Simulation summary

DFT-r2SCAN run on Rb2Sn2O3 (R-3m) finished: density-of-states mass of the electrons = 0.79 mₑ, electron mass in the lightest direction = 0.42 mₑ, electron mass in the heaviest direction = 0.62 mₑ, electrons' distance to the next band at their edge = 0.00 eV, density-of-states mass of the holes = 0.26 mₑ, hole mass in the lightest direction = 0.24 mₑ